Mg2NiCo2Se5 [P-4m2], transition: Néel by r2SCAN meta-GGA => magnetic energy difference E_disordered − E_ordered 5 meV per spin, local magnetic moment size in the magnetically disordered state relative to the ordered state 101 %, pressure change on spin disordering 0.3 GPa